Simulation summary

When LiNbFeSn [F-43m] (+1% biaxial strain in the (001) plane) is calculated with r2SCANh, the calculated band gap is 1.29 eV.
When RuO2 [P42/mnm] (+4.5% shear strain between [110] and [001]) is calculated with HSE06 hybrid DFT, the calculated band gap is 0.00 eV. In experiments on unstrained RuO2 (rutile, P42/mnm), the band gap is 0 eV (metallic, no gap).
When Cs2NiH5 [P4/mmm] is calculated with r2SCAN meta-GGA, the calculated band gap is 0.00 eV.
We ran sX-LDA on rhombohedral Hf1 Pb1 S3 [R-3c] and found that its calculated band gap is 1.47 eV.
When triclinic Mg3 Sn3 Ta1 Zn3 Zr2 [P-1] (P-1 atomic arrangement with 56% mixed pairs) is calculated with DFT (PBEsol), the calculated band gap is 0.00 eV.
When rhombohedral ordered PbS₀.₅Te₀.₅ [R3m] is calculated with revTPSS, the calculated band gap is 0.58 eV.
We ran DFT (PBEsol) on TaCoCu4 [F-43m] and found that its calculated band gap is 0.00 eV.
When hexagonal Ag2 P1 Sb1 Sr2 [P-6m2] ((10-10) biaxial strain, ε = +4.5%) is calculated with BLYP, the calculated band gap is 0.00 eV.
When Cu2HgSnSTe3 [Cm] (+1% uniaxial strain along [010]) is calculated with DFT-LDA, the calculated band gap is 0.00 eV.
When BaCaAsH [P63mc] is calculated with HSE06 hybrid DFT, the calculated band gap is 2.41 eV.
We ran AM05 on orthorhombic Ba1 In6 Mg2 Sr1 [C222] ((001) biaxial strain, ε = -4.5%) and found that its calculated band gap is 0.00 eV.
We ran r2SCAN+D3(BJ) on monoclinic C₆H₄FNO [P2₁] and found that its calculated band gap is 0.88 eV.